Calculated properties

compound & symmetry & case & theory & remark & result & experiment \\
\hline
SiC & Cm & - & PBE & - & shortest distance from Si to its first shell of neighbours 1.848 Å; longest distance from Si to its first shell of neighbours 2.003 Å & - \\
ordered In0.25Ga0.75P & R3m, rhombohedral & uniaxial strain ∥ [1-100]: +1.2% & PBE & - & mean electron effective mass 0.08 m_e & - \\
MnGeS2 & C2/m, monoclinic & (001) plane strained biaxially by -0.5% & PBE & - & calculated band gap 0.15 eV & - \\
ordered Hf0.5Ti0.5RuO4 & P2/m, monoclinic & - & RPBE & doubtful: it includes the strain energy of another functional's geometry & formation energy -1.83 eV/atom & - \\
ordered Ga0.5In0.5N & R-3m, rhombohedral & - & PET-OMat-S (machine-learned potential) & - & elastic constant C44 89.57 GPa; Poisson's ratio (Hill average) 0.331; longitudinal speed of sound in a polycrystal 5.809 km/s; transverse speed of sound in a polycrystal 2.918 km/s; elastic Debye temperature 432.7 K & - \\
Ta4PI & P4mm, tetragonal & - & rev-vdW-DF2 & - & volume 19.7 Å³/atom & - \\
CuAu-ordered GaAs0.5P0.5 & - & - & PBE0 & - & calculated band gap 2.39 eV & GaAs0.5P0.5 (alloy, F-43m): band gap 2.05 eV \\
MgGe2O5 & Cmcm & at 5 GPa & HSE06 & - & calculated band gap 4.51 eV & - \\
Si5Ge3 & P-43m & +2.4% biaxial strain in the (111) plane & PBE & - & volume 22.4 Å³/atom & - \\
Zr4CN2 & I4/mmm, tetragonal & +3% uniaxial deformation along [110], cell otherwise fixed & PBEsol & - & density of states within about 0.2 eV of the Fermi level 0.537 states/eV per atom; energy relative to the unstrained cell 12.62 meV/atom; uniaxial stress, positive in tension 9.643 GPa & - \\
ordered PbHf0.5Ti0.5O3 & Fm-3m, cubic & - & r2SCAN & - & formation energy -2.63 eV/atom & - \\
GaAl2As3 & I-4m2, tetragonal & - & PBEsol & - & density 4.217 g/cm³; mean distance to the nearest neighbour 2.458 Å; lattice constant a 4.019 Å; lattice constant c 16.99 Å; mean distance from the As site to its 4 nearest neighbours 2.458 Å & - \\